Calculated properties

Q: What does r²SCAN+U+rVV10 give for monoclinic LiCuO2 (C2/m, no. 12)?
A: The modulus of rigidity is 53 GPa and the elastic modulus is 134 GPa.

Task: estimate the DFT-r2SCAN result for trigonal SrZn2F6 (P-31m, no. 162).
Answer: atomic volume 14.1 Å³ per atom